| compound | symmetry | case | theory | computed band gap [eV] |
|---|---|---|---|---|
| Sn2VS5Se | Cm, #8 | 2D sheet, 1-layer | HSE06+D3(BJ) | 0.4 |